DFT results

At the r²SCAN level, the (10-11) surface of Co3Ni2 [R-3m] (4.2 Å film) shows a magnetic moment per atom of 1.43 μ_B/atom.

According to r²SCAN, rhombohedral InFe3Ir4O14 [R-3m, #166] (remark: not the ground state; doubtful) has a magnetic moment per atom of 0.50 μ_B/atom.

According to r²SCAN, monoclinic KMnF3 (1 0 0) [P21/m, #11] (8.8 Å slab) (remark: not the ground state) has a magnetic moment per atom of 1.00 μ_B/atom.

At the r²SCAN level, tetragonal W4Mn (1 0 0) [I4/m, #87] (3.4 Å slab) shows a magnetic moment per atom of 0.64 μ_B/atom.

At the r²SCAN level, a (10-10)-cut slab of La6GaSn2 (~7 Å thick, indexed on the ordered crystal's axes, outermost La replaced by Ce) shows a magnetic moment per atom of 0.78 μ_B/atom.

According to PBEsol, rhombohedral CoPt2Ni2 (11-20) [R3m, #160] (5.3 Å slab) has a magnetic moment per atom of 0.81 μ_B/atom.

According to PBEsol, monoclinic Ca3Co4Ga2 (1 1 0) [C2/m, #12] (7.6 Å slab) has a magnetic moment per atom of 0.31 μ_B/atom.

At the r2SCAN+D3(BJ) level, orthorhombic TiVO4 (1 1 0) [C2221, #20] (9.2 Å slab) shows a magnetic moment per atom of 0.17 μ_B/atom.

At the r²SCAN level, a (110)-cut slab of Sc2CoGa (film thickness ~9 Å) (remark: not the ground state) shows a magnetic moment per atom of 0.15 μ_B/atom.

At the r²SCAN level, orthorhombic CdNiF4 (1 0 0) [Cmmm, #65] (10.4 Å slab) shows a magnetic moment per atom of 0.33 μ_B/atom.

According to HSE06, tetragonal Fe6CoPt2Ni [P4mm, #99] has a magnetic moment per atom of 2.22 μ_B/atom.

According to PBEsol, monoclinic Ni3CoPt2 [Pm, #6] has a magnetic moment per atom of 0.74 μ_B/atom.

According to r2SCAN+SOC, tetragonal TiFe2In [P4/mmm, #123] (remark: doubtful) has a magnetic moment per atom of 0.82 μ_B/atom.

At the HSE06 level, orthorhombic FePd5 [Cmmm, #65] shows a magnetic moment per atom of 0.88 μ_B/atom.

According to PBEsol, cubic Ba2UCoO6 [Fm-3m, #225] has a magnetic moment per atom of 0.30 μ_B/atom.

According to PBEsol, monoclinic IrNi5 (1 1 0) [C2/m, #12] (12.8 Å slab) has a magnetic moment per atom of 0.56 μ_B/atom.

At the PBEsol level, tetragonal PdCo2Ge2 (1 0 0) [P4/mbm, #127] (13.6 Å slab) shows a magnetic moment per atom of 0.09 μ_B/atom.

At the PBEsol level, tetragonal IrNi4 (1 0 0) [I4/m, #87] (8.4 Å slab) shows a magnetic moment per atom of 0.59 μ_B/atom.

According to r²SCAN, monoclinic Mn2Ag2AlS6 (1 1 0) [C2/m, #12] (9.7 Å slab) has a magnetic moment per atom of 0.63 μ_B/atom.

According to HSE06, the (100) surface of CaMnSb2 [P4/nmm] (10.7 Å film) (remark: not the ground state) has a magnetic moment per atom of 1.09 μ_B/atom.

At the BEEF-vdW level, tetragonal PrRuGe [P4/nmm, #129] shows a magnetic moment per atom of 0.89 μ_B/atom.

According to r2SCAN+D3(BJ)-ATM, monoclinic MoGaO3 (0 0 1) [C2/c, #15] (7.8 Å slab) (remark: not the ground state; doubtful: the run may have ended in a false, metastable or unconverged electronic or spin state) has a magnetic moment per atom of 0.40 μ_B/atom.

At the optB88-vdW level, tetragonal BaMn2PAs (1 0 0) [I4mm, #107] (5.7 Å slab) shows a magnetic moment per atom of 0.94 μ_B/atom.

At the HSE03 level, orthorhombic Ni3AgCu4 [Pmm2, #25] shows a magnetic moment per atom of 0.35 μ_B/atom.

At the r²SCAN level, trigonal TaTi2O6 (11-20) [P-31m, #162] (5.0 Å slab) shows a magnetic moment per atom of 0.11 μ_B/atom.

According to HSE06, the (100) surface of AgNiO2 [C2/m] (15.6 Å film) has a magnetic moment per atom of 0.25 μ_B/atom.

At the HSE06 level, trigonal PbRuTeO6 [P312, #149] shows a magnetic moment per atom of 0.22 μ_B/atom.

At the PBEsol level, tetragonal FeCo4Ni4 (0 0 1) [I4/mmm, #139] (5.2 Å slab) shows a magnetic moment per atom of 1.41 μ_B/atom.

At the r2SCAN+rVV10 level, monoclinic MgMnF4 (0 1 0) [C2/c, #15] (10.8 Å slab) shows a magnetic moment per atom of 0.83 μ_B/atom.

According to PBEsol, the (100) surface of RhCo2 [P4/nmm] (10.3 Å film) has a magnetic moment per atom of 1.22 μ_B/atom.

At the r²SCAN level, the (110) surface of Mn4CoAl5 [P4/mmm] (7.8 Å film) shows a magnetic moment per atom of 1.37 μ_B/atom.

According to vdW-DF-C09, a (001)-cut slab of VFe2Pt2 (~8 Å slab cut parallel to the {110} planes of the tetragonal parent structure) (remark: doubtful) has a magnetic moment per atom of 0.86 μ_B/atom.